Simulation summary

Compound & Case & Functional & Remark & Binding energy of the W 4f7/2 photoemission line (zero at the Fermi level, calibrated using one measured line) [eV] & E$_B$(W 4f7/2) − E$_B$(substrate W 4f7/2) [eV] \\
\hline
adsorbate-free W (110) facet & surface W atom (bonded to H and 10 W, and to Cl of the adsorbate; level with the adsorbate-free surface's top heavy atom) beside reacted HCl (split into Cl (on W) and H (on W)), coverage 0.88 per nm² & RPBE ΔSCF on r²SCAN+rVV10 geometries & its lab check passed, but had no case like this; other products may be lower & 31.32 & -0.07 \\